PET-OMat-S (machine-learned potential) run on W3VC4 (P-6m2) (remark: without LO-TO splitting) finished: highest optical phonon frequency at Γ = 759 cm⁻¹
r²SCAN run on K2Li2SnTe4 (Fmm2), +3.6% biaxial strain in the (001) plane finished: volume per atom = 34.2 Å³/atom